According to DD-r²SCAN + one-dimensional multiphonon theory with HSE06 coupling, a B_N center in zinc blende BN (spin state with total moment 1 μB for defect charge -1 and 0 μB for defect charge -2) (remark: such values missed their lab check badly, and real capture can be far faster) has an electron-capture cross section of the -1 charge state at 300 K, direct multiphonon process of 1.7e-22 cm². At the RPBE on rescaled r²SCAN geometries level, a free-standing 2.97 nm thick (112) film of Al3Ti (I4/mmm) (D022 structure, 13 atomic layers, 300 K, current along [11-1]) (remark: not checked against measurements; functionals differ widely on its moments) shows a ballistic Landauer conductance per width of 13.8 G₀/nm, a ballistic conductance per unit area of 0.355 ×10¹⁵ S/m², a ballistic G/A as a fraction of the bulk value of 0.706 and a ratio of electrical conductivity to that of the bulk for a common constant relaxation time of 0.467. According to PBE0-D3(BJ)/SMD//B3LYP-D4, the cleavage of the Si-H bond of Si(CH₃)₃-H (a cluster model of hydrogen-rich SiC or SiCO) by HF₂⁻ in aqueous solution (with 3 extra water molecules treated explicitly, 1 mol L⁻¹ etchant, direct pathway involving no adduct) (remark: this method missed its lab check) has a Gibbs free energy of the reactant complex relative to the separated reactants at 25 °C of 26.3 kJ/mol, a G(TS) − ΣG(isolated reactants) at 25 °C for Si–F formation and Si–H scission with H transfer of 100.3 kJ/mol and a ΔG of the product complex vs. separated reactants (25 °C) of -43.6 kJ/mol. At the r²SCAN on HSE06 geometries level, a nearest-neighbor Li_Zn–Zn_Ga pair in InGaZnO₄ (P2/m) (Ga and Zn ordered in rows, charge -1, spin 1/2, about C1 symmetry, nucleus: Zn with 4 O at 1.97 to 1.99 Å, 1.97 Å from the atom with the most spin) (remark: the isotropic part lacks core polarization) shows an isotropic part of the zinc-67 hyperfine coupling of -20.1 MHz and an axial component (A∥ − A_iso)/2 of the ⁶⁷Zn hyperfine tensor of -1.60 MHz. According to rev-vdW-DF2, the Sc_Ta defect 3.3 Å beneath the Si-terminated (101̄2) surface of TaSi₂ (remark: this method missed its lab check on pure metals) has a substitution energy E_sub (Sc on the Ta site, elemental solid reference states) of 0.19 eV and an energy of segregation from the corresponding site 4.2 Å deep to this site (negative if favorable) of -0.13 eV. According to PBEsol on r²SCAN geometries, interstitial Ge in amorphous Ni₅₀Ta₅₀ (starting positions at the largest voids, after relaxation, mean over sites) (remark: not checked against measurements; a learned potential made the glass) has a solution energy with respect to elemental bulk Ge of -0.21 eV and a solution energy at the easiest hop's saddle against bulk Ge of 0.99 eV. At the binary-encounter-Bethe (BEB) theory on G0W0 levels//ωB97X-D3(BJ) level, gaseous SiH3(OiPr) (name: isopropoxysilane) (remark: not checked against measurements) shows a peak position of the electron-impact ionization cross section of 74 eV. According to DD-PBE0 on HSE06 geometries, Zr on La's site in hexagonal La2O3 (P-3m1) (charge 0, spin 1/2, about Cs symmetry, nucleus: La with 7 O at 2.36 to 2.69 Å, 4.02 Å from the atom with the most spin, mean of 2 alike) (remark: this charge is never the stable one) has a spin density integrated over the atom's Voronoi cell of 0.005 electrons. According to HSE06 on r²SCAN geometries, a Ga atom (bonded to 4 O; 3.93 Å from the defect) at an O vacancy holding one H (charge -1; as H on metal; the missing O was bonded to 2 Ga and 1 Zn; nearest metals Ga at 1.5 Å, Ga at 1.6 Å, Zn at 2.0 Å, Ga at 3.5 Å and Zn at 3.5 Å) in amorphous In-Ga-Zn oxide (In:Ga:Zn = 1:3:2) (remark: such values missed their lab check; a learned potential made the glass; metals trap two of the electrons, and in HSE06 such forms are almost never as stable as charge +1) has a NQCC C_Q for Ga-71 of 21.9 MHz. At the RPBE//r²SCAN+rVV10 level, the reaction Ge* + 2 Al(CH3)3(g) → [2 Al in Ge's place, with 2 CH3 adsorbed]* + Ge(CH3)4(g) at a top Ge atom (originally bonded to 5 O) on clean GeO₂(110) (rutile) (1.43 nm^2 surface supercell) (remark: not checked against measurements; a state may be metastable; sensitive to the slab's thickness) shows a ΔE_rxn of the conversion of -7.39 eV. According to RPBE ΔSCF on r²SCAN+rVV10 geometries, a C atom (bonded to H, 2 C and Ru; C-C 1.42 to 1.44 Å, C-Ru 2.24 Å; one of 5 alike) of intact adsorbed RuCp2 on adsorbate-free Ir(111) (at a coverage of 0.98/nm²) (remark: not checked against measurements; partly dissociated, with a bond stretched by over 18%; at best metastable, as a reacted form is lower; a charge-transfer final state, so the main line may lie higher) has a work-function-corrected C 1s BE shift (adsorbate-free surface Φ added) relative to C bonded to H, 2 C and Ru in gas-phase Ru(C5H5)2 of -0.10 eV. According to RPBE on r²SCAN geometries, Fe impurity in TiC (Fm3̄m) (rich limits from the elemental reference phases or the onset of spontaneous vacancy formation, neglecting secondary compound phases) (remark: the same calculation in r2SCAN missed its lab check; this route is in doubt) has an equilibrium Ea for Ti-vacancy-assisted diffusion from the ground-state site, Ti-rich of 9.10 eV, an activation energy for C-vacancy-mediated diffusion at equilibrium under Ti-rich conditions, referenced to the most stable site of 3.44 eV, an activation energy for Ti-vacancy-mediated diffusion at equilibrium under C-rich conditions, referenced to the most stable site of 8.60 eV and an equilibrium Ea for C-vacancy-assisted diffusion from the ground-state site, C-rich of 4.94 eV.